Computed values

| Crystal | System | Theory | Result |
|---|---|---|---|
| Co(NO$_{3}$)$_{3}$(H$_{2}$O)$_{3}$⁻ (aq) | octahedral, quartet, ligand bound by 3 O; ligand, in any protonation state: nitrate | ωB97M-V/SMD//B3LYP-D4 with no outer waters | intrinsic atomic orbital charge on Co 1.42 e; mean intrinsic atomic orbital charge per NO3 ligand -0.84 e; mean intrinsic atomic orbital charge per water ligand 0.04 e; intrinsic atomic orbital charge on the most positive H 0.432 e; spin population on Co 2.79 |
| [Co(C$_{2}$H$_{8}$N$_{2}$)$_{3}$]²⁺ in aqueous solution | octahedral, quartet, ligand bound by 6 amine N; ligand, in any protonation state: ethylenediamine | ωB97M-V/SMD//B3LYP-D4 with no outer waters | intrinsic atomic orbital charge on Co 1.32 e; mean intrinsic atomic orbital charge per ethylenediamine ligand 0.23 e; intrinsic atomic orbital charge on the most positive H 0.322 e; spin population on Co 2.74 |
| [Co(C$_{2}$H$_{3}$O$_{2}$)(OH)(H$_{2}$O)$_{4}$]⁺(aq) | octahedral, singlet, ligand bound by 1 carboxyl O; ligand, in any protonation state: acetate | ωB97M-V/SMD//B3LYP-D4 with no outer waters | intrinsic atomic orbital charge on Co 1.47 e; intrinsic atomic orbital charge on the acetate ligand -0.55 e; mean intrinsic atomic orbital charge per water ligand 0.16 e; intrinsic atomic orbital charge on the hydroxide ligand -0.55 e; intrinsic atomic orbital charge on the most positive H 0.447 e |